r2SCAN meta-GGA run on HfSn₂GeO₈ in Immm, (010) surface, slab thickness = 10.0 Å finished: surface energy = 1.24 J/m2
PET-MAD-S 1.6 (machine-learned potential) run on BaIrP in Cmce, (001) surface, slab thickness = 7.7 Å finished: surface energy = 1.36 J/m2